First-principles data

Mn6IrPt (space group P-6m2) | PET-OMat-S (machine-learned potential) | lowest optical phonon at the zone centre (negative if imaginary): 89.00 cm⁻¹
Pb2ZrSnO6 (space group I4mm) | SevenNet-l3i5 (machine-learned potential) | lowest optical phonon at the zone centre (negative if imaginary): -86.60 cm⁻¹
niobium phosphide (space group I4_1md), ε_biax = +1% in the (001) plane | revPBE | lowest optical phonon at the zone centre (negative if imaginary): 175.8 cm⁻¹
Cu2InGaO4 (space group P2/m), -3% uniaxial strain along [100], other dimensions held | PET-MAD-S 1.6 (machine-learned potential) | lowest optical phonon at the zone centre (negative if imaginary): 44.44 cm⁻¹
rutile SnO2 (space group P42/mnm), -1% uniaxial strain along [001] | SevenNet-l3i5+D3(BJ) (machine-learned potential) | lowest optical phonon at the zone centre (negative if imaginary): 96.67 cm⁻¹
Hf5N6Zr (space group P4/mmm) | MACE-MPA-0 (machine-learned potential) | lowest optical phonon at the zone centre (negative if imaginary): 60.89 cm⁻¹
CoAl3 (space group Pm-3m), -1.5% uniaxial strain along [111] | MEAM (force field) | lowest optical phonon at the zone centre (negative if imaginary): 187.4 cm⁻¹
Hf3O8Ti (space group P-42m), with the lattice vectors of Hf3ZrO8 | DFT-PBEsol | lowest optical phonon at the zone centre (negative if imaginary): 71.73 cm⁻¹ | mean electronic relative permittivity: 5.530 | long-wavelength refractive index (mean over directions): 2.352 | birefringence (extraordinary less ordinary index): -0.026
cubic sodium tantalate, ε_biax = +3% in the (001) plane | DFT (LDA) (remark: doubtful) | lowest optical phonon at the zone centre (negative if imaginary): -183.3 cm⁻¹
Hg3S2Se (space group I-4m2) | PET-MAD-S 1.6 (machine-learned potential) | lowest optical phonon at the zone centre (negative if imaginary): 21.93 cm⁻¹
TaNbO4 (space group Cmmm) | PET-OMat-S (machine-learned potential) | lowest optical phonon at the zone centre (negative if imaginary): 95.26 cm⁻¹
Cl4CoLi2 (space group Cmmm) | DFT (r2SCAN) | lowest optical phonon at the zone centre (negative if imaginary): -299.1 cm⁻¹
BaCd2P2 (space group P-3m1), ε_biax = +1.6% in the (0001) plane | DFT-PBE | lowest optical phonon at the zone centre (negative if imaginary): 65.81 cm⁻¹
CaMg4Sc (space group P-6m2) | PET-OMat-S (machine-learned potential) | lowest optical phonon at the zone centre (negative if imaginary): 80.97 cm⁻¹
F6LuY (space group P2/m) | DFT-PBE (remark: doubtful) | lowest optical phonon at the zone centre (negative if imaginary): 50.75 cm⁻¹
SiSn (space group Pmma), -0.75% biaxial strain in the (001) plane | DFT-PBE | lowest optical phonon at the zone centre (negative if imaginary): 53.16 cm⁻¹
C40 chromium disilicide, uniaxial [0001] strain of +2.4%, laterally clamped | DFT-PBEsol | lowest optical phonon at the zone centre (negative if imaginary): 202.6 cm⁻¹
C4Nb3Ta (space group Cmmm) | PET-MAD-S 1.6 (machine-learned potential) | lowest optical phonon at the zone centre (negative if imaginary): -68.35 cm⁻¹
Al2N6ScY3 (space group Pmmm) | PET-MAD-S 1.6 (machine-learned potential) | lowest optical phonon at the zone centre (negative if imaginary): -321.0 cm⁻¹
bismuth sulfide, ultrathin sheet | SevenNet-0 (machine-learned potential) | lowest optical phonon at the zone centre (negative if imaginary): 29.30 cm⁻¹
GeSi3 (space group P3m1) | GFN1-xTB (tight binding) | lowest optical phonon at the zone centre (negative if imaginary): 76.36 cm⁻¹
Ag3Ge2Zn3 (space group Pmm2) | PET-OMat-S (machine-learned potential) | lowest optical phonon at the zone centre (negative if imaginary): 48.07 cm⁻¹
AlAsGaSb (space group R3m), with the lattice vectors of GaAlPSb | PET-OMAD-S+D3(BJ) (machine-learned potential) | lowest optical phonon at the zone centre (negative if imaginary): 43.15 cm⁻¹
Ge3IrLa (space group I4mm) | DFT-PBE | lowest optical phonon at the zone centre (negative if imaginary): 87.81 cm⁻¹
Pb3In2O5F2 (space group I4/mmm) | SevenNet-l3i5 (machine-learned potential) | lowest optical phonon at the zone centre (negative if imaginary): -150.0 cm⁻¹
MgGeZn2O4 (space group Ima2) | MACE-MPA-0 (machine-learned potential) | lowest optical phonon at the zone centre (negative if imaginary): -227.3 cm⁻¹
CdMgO3Zn (space group P3m1), ε_biax = +1% in the (0001) plane | MACE-MPA-0 (machine-learned potential) | lowest optical phonon at the zone centre (negative if imaginary): 33.54 cm⁻¹
CrKO3Y (space group Imm2) | MACE-MPA-0 (machine-learned potential) (remark: not the ground state) | lowest optical phonon at the zone centre (negative if imaginary): -199.8 cm⁻¹
GaInN2 (space group P3m1), ε_biax = +0.5% in the (10-10) plane | DFT-PBE | lowest optical phonon at the zone centre (negative if imaginary): 105.1 cm⁻¹
NNaSn (space group P6_3mc), -2% [0001] uniaxial strain | DFT-PBEsol | lowest optical phonon at the zone centre (negative if imaginary): 41.85 cm⁻¹ | mean electronic relative permittivity: 8.373 | long-wavelength refractive index (mean over directions): 2.894
Y6ScAlN8 (space group C2/m) | SevenNet-0 (machine-learned potential) | lowest optical phonon at the zone centre (negative if imaginary): 27.45 cm⁻¹
Cd2Hg2S3Se (space group P3m1), ε_biax = +2% in the (10-10) plane | PET-OMat-S (machine-learned potential) | lowest optical phonon at the zone centre (negative if imaginary): 23.89 cm⁻¹